Calculated properties

Q: What does optB88-vdW//r2SCAN+rVV10 give for a full inhibitor layer of butylphosphonic acid (bound by BuPO3H2 + OH* → PC4H10O3* + H2O) on amorphous HfO2 with 6.7 OH/nm² (lateral cell area 1.19 nm², 3.3 molecules per square nanometre) (remark: r2SCAN+rVV10 missed its lab check on layers' densities and losses; one patch of a glass that a learned potential made; sensitive to the site; some protons have moved)?
A: The mean reaction energy per molecule is -1.83 eV and the reaction energy of putting back the most weakly held molecule is -1.56 eV.